Computed values

HSE12 predicts that CuAl$_{2}$AsSe$_{2}$ (100) (I$\bar{4}$m2) (7.9-Å-thick slab) has a CBM depth below vacuum of 4.11 eV.
PBEsol gives the (100) surface of B5As3Sb2 (C2) (15.7 Å film) a CBM depth below vacuum of 4.91 eV.
HSE06 gives monoclinic La$_{2}$CoMnO$_{6}$ (010) (10.8-Å-thick slab) a CBM depth below vacuum of 3.95 eV.
HSE06 predicts that CsKS (100) (P4/nmm) (12.6-Å-thick slab) has a CBM depth below vacuum of 1.05 eV.